formula  system  theory  remark  change in adsorption energy from the clean surface (positive if weaker) [eV]
atomic H adsorbed on Mo(110) precovered with 2.3 PhEt per nm²  1.75 nm² cell, PhEt: ethylbenzene  r²SCAN+rVV10//rev-vdW-DF2  the same calculation in rev-vdW-DF2 missed its lab check on clean surfaces; the clean surface's cell may differ in width  0.03